Calculated properties

Compound	Theory	Remark	Formation energy when neutral (from solid Sb and α-S) [eV]
substitutional Sb on the S site in freestanding 2H-MoS<sub>2</sub> monolayer	DFT-HSE06	not checked against measurements	2.51